TaZrLaO6 [P312, #149]
functional: GGA-PBEsol
remark: doubtful: it includes the strain energy of another functional's geometry
energy of formation: -3.3 eV per atom

HfSiC2 [Cm, #8]
functional: LDA
mean electron mass: 0.65 electron masses

Al8NbTa2Ti [Imm2, #44]
functional: PET-OMAD-S (machine-learned potential)
energy of formation: -0.3 eV per atom

ZrMn6Si6 [P6/mmm]
functional: GGA-PBE
net moment: 0.8 μB per atom